Computed values

O diffusion toward the bulk at the tetragonal MoSi₂(112) surface with Si termination, the most weakly bound atom of an adsorbed layer of 4.8 O atoms/nm² (4 per cell), with the others left on the surface, from its most stable site on the surface to that up to 2.15 Å deep by rev-vdW-DF2 (remark: not checked against measurements; a lower route may have been missed) => Ea (overall, without ZPE) 2.53 eV, zero-point energy correction to the barrier -0.02 eV, frequency factor at 300 °C 6.4e+12 s⁻¹
CH₂CCHC(ads) on the mixed Sc–Si termination of ScSi(010) (unit cell edges c < a < b) by rev-vdW-DF2 => d_min(C–Si), adsorbate C to surface Si 2.00 Å, d_min(C–Sc), adsorbate C to surface Sc 2.15 Å, r_max(C–C), adsorbate-internal bonds 1.43 Å, max. C-H bond length (adsorbate) 1.11 Å
[TaOF₂(OH)₃]²⁻(aq), octahedral, singlet by B3LYP-D4/C-PCM with no outer waters => min. bond length (Ta-F) 2.021 Å, length of the longest tantalum–fluorine bond 2.108 Å, Ta–O bond length for the oxo ligand 1.802 Å, d_min(Ta–OH) 2.021 Å, max. tantalum–hydroxide bond length r(Ta–OH) 2.031 Å
wurtzite-structure AlN containing 12.5 at.% magnesium and 4.17 at.% tungsten relative to total cations, stress-free, one quasi-random Al40Mg6W2N48 cell by r2SCAN meta-GGA (remark: the same calculation in r2SCAN+rVV10 missed its lab check) => kt^2 10.1 %
Fe grown pseudomorphically on Mo(110) by DFT (PBEsol) (remark: the same calculation in r2SCAN+rVV10 missed its lab check on wetting) => formation energy per atom of monolayer 1 relative to the unstrained bulk metal (negative = wetting) 0.07 eV, incremental formation energy per atom of layer 2 vs. unstrained bulk metal 0.12 eV, incremental formation energy per atom of layer 3 vs. unstrained bulk metal 0.28 eV, difference in surface energy between the 1 ML-covered and clean substrate, film atoms referenced to the bulk metal 0.16 J/m2, binding energy per atom of the first monolayer relative to free atoms (positive = bound) 5.59 eV, energy per film atom to move the first monolayer from on top of the substrate to just below its top layer 0.35 eV
reaction iPr-dad* → CH3CH(CH2)NCHCHNCH(CH3)CH3* + H* on Ni-terminated δ-Ni2Si(100) (axes b < a < c), iPr-dad: 1,4-diisopropyl-1,4-diazabutadiene by optB88-vdW//rev-vdW-DF2 (remark: not checked against measurements) => reaction energy relative to isolated adsorbed species, without coadsorbate interactions 0.74 eV
Mo(110), with half a layer of O in threefold hollows (2×1), O atom (bonded to C, and to 2 Mo of the surface) of intact adsorbed CO2, coverage 0.89 per nm² by r2SCAN ΔSCF on r2SCAN+rVV10 geometries (remark: not checked against measurements) => chemical shift of the oxygen 1s binding energy relative to oxygen bonded to carbon in CO₂ vapour, corrected by adding the work function of the adsorbate-free surface -5.23 eV, O 1s XPS shift due to initial-state effects, relative to C-bound O in CO₂ vapor, after adding the work function of the surface without adsorbate -0.40 eV, O 1s BE shift due to final-state effects, referenced to O bound to C in CO₂ vapor (WF of the adsorbate-free surface added to the BE) -4.83 eV
the gas-phase dissociative ionization e⁻ + TaF5(OMe2) → TaF4(OMe2) + F⁺ + 2 e⁻ by ωB97M-V//ωB97X-D3(BJ) (remark: not checked against measurements) => thermodynamic threshold (T = 0 K) 23.71 eV